Calculated properties

| formula | space group | method | DOS effective mass m$_d$* of the conduction band [mₑ] | CB effective density of states at 300 K [cm^-3] | ΔE to next CB [eV] | m$_h$ [mₑ] | DOS effective mass m*$_{DOS}$ (holes) [mₑ] | effective density of states at the valence band edge at 300 K [cm^-3] |
|---|---|---|---|---|---|---|---|---|
| orthorhombic Li1 Na1 O2 Rb2 | #72 | r²SCAN+rVV10 | 0.39 | 6.2e+18 | 0.44 | 4.3 | 7.4 | 5e+20 |